L12 Al$_{3}$Sc, Co incorporated on the Al sublattice | r²SCAN (remark: not checked against measurements) | maximum ∂E$_{form}$/∂ε over orientations, uniaxial tension along [100] with lateral relaxation: 22 meV/%